{"compound": "gas-phase dissociative ionization e⁻ + CoCl2(OMe2) → CoCl2⁺ + Me2O + 2 e⁻", "method": "PBE0-D3(BJ)//ωB97X-D3(BJ)", "remark": "not checked against measurements", "thermochemical threshold energy at 0 K [eV]": 11.24}
{"compound": "gas-phase dissociative ionization e⁻ + Y(EtCp)3 → Y(EtCp)2 + EtCp⁺ + 2 e⁻", "method": "r2SCAN-D4//ωB97X-D3(BJ)", "remark": "not checked against measurements; a ground state's spin is unsure", "thermochemical threshold energy at 0 K [eV]": 11.58}
{"compound": "gas-phase dissociative electron attachment e⁻ + TiCl4(OMe2) → TiCl3(OMe2) + Cl⁻", "method": "r2SCAN-D4//ωB97X-D3(BJ)", "remark": "not checked against measurements", "thermochemical threshold energy at 0 K [eV]": -0.08}
{"compound": "the gas-phase dissociative electron attachment e⁻ + WHF2 → WHF⁻ + F", "method": "PBE0-D3(BJ)//ωB97X-D3(BJ)", "remark": "not checked against measurements; a ground state's spin is unsure", "thermochemical threshold energy at 0 K [eV]": 4.75}
{"compound": "reaction TiF3Cl(g) + e⁻ → TiF3⁻(g) + Cl(g)", "method": "ωB97M-V//ωB97X-D3(BJ)", "remark": "not checked against measurements", "thermochemical threshold energy at 0 K [eV]": 2.83}
{"compound": "gas-phase DI process e⁻ + Co(CO)2(NO)(NH3) → 2e⁻ + Co(CO)2(NH3)⁺ + NO", "method": "r2SCAN-D4//ωB97X-D3(BJ)", "remark": "not checked against measurements", "thermochemical threshold energy at 0 K [eV]": 8.92}
{"compound": "gas-phase ion-pair dissociation e⁻ + RhFCl2 → RhFCl⁺ + Cl⁻ + e⁻", "method": "B2GP-PLYP-D3(BJ)//ωB97X-D3(BJ)", "remark": "not checked against measurements; a ground state's spin is unsure", "thermochemical threshold energy at 0 K [eV]": 8.93}
{"compound": "dissociative electron attachment to gas-phase RhF yielding F⁻ and Rh", "method": "CCSD(T)//ωB97X-D3(BJ)", "remark": "not checked against measurements; a ground state's spin is unsure; an atom's spin-orbit lowering may be too small", "thermochemical threshold energy at 0 K [eV]": 0.61}
{"compound": "the gas-phase dissociative electron attachment e⁻ + NHCl → NCl + H⁻", "method": "CCSD(T)//ωB97X-D3(BJ)", "remark": "not checked against measurements", "thermochemical threshold energy at 0 K [eV]": 2.57}
{"compound": "the gas-phase dissociative electron attachment e⁻ + VH4 → VH3⁻ + H", "method": "CCSD(T)//ωB97X-D3(BJ)", "remark": "not checked against measurements", "thermochemical threshold energy at 0 K [eV]": 0.31}
{"compound": "gas-phase electron-impact dissociative ionization e + FeO(OH)2 → Fe(OH)2⁺ + O + 2e", "method": "B2GP-PLYP-D3(BJ)//ωB97X-D3(BJ)", "remark": "not checked against measurements; the double hybrid and the other functionals disagree; spin-contaminated", "thermochemical threshold energy at 0 K [eV]": 10.95}
{"compound": "gas-phase ion-pair formation e⁻ + MoO2Cl(NEtMe) → MoO2Cl⁻ + NEtMe⁺ (rearranged) + e⁻", "method": "ωB97M-V//ωB97X-D3(BJ)", "remark": "not checked against measurements; a ground state's spin is unsure", "thermochemical threshold energy at 0 K [eV]": 6.16}
{"compound": "gas-phase electron-impact dissociative ionization SnH3Br + e⁻ → Br⁺ + SnH3 + 2e⁻", "method": "B2GP-PLYP-D3(BJ)//ωB97X-D3(BJ)", "remark": "not checked against measurements", "thermochemical threshold energy at 0 K [eV]": 15.08}
{"compound": "the gas-phase dissociative ionization e⁻ + Me2C=CH2 → CH3C(CH2)2 + H⁺ + 2 e⁻", "system": "parent molecule: isobutene", "method": "CCSD(T)//ωB97X-D3(BJ)", "thermochemical threshold energy at 0 K [eV]": 17.39}
{"compound": "gas-phase CO⁺ formation via e⁻ + GaF3(CO) → GaF3 + CO⁺ + 2e⁻", "method": "ωB97M-V//ωB97X-D3(BJ)", "remark": "not checked against measurements", "thermochemical threshold energy at 0 K [eV]": 14.69}
{"compound": "gas-phase dissociative ionization e⁻ + TiEtCl3 → TiEtCl2 + Cl⁺ + 2 e⁻", "method": "B2GP-PLYP-D3(BJ)//ωB97X-D3(BJ)", "remark": "not checked against measurements", "thermochemical threshold energy at 0 K [eV]": 17.27}